compound & space group & system & functional & remark & heat of solution at saturation [eV] & change of volume [Å³ per solute atom] \\
\hline
δ-tungsten mononitride & P$\bar{6}$m2 & S in dilute solid solution & r2SCAN & it replaces N & 2.35 & 9.2 \\
TaW3 & Fm-3m & dilute Cu solute & r2SCAN & it replaces W & 1.69 & -2.4 \\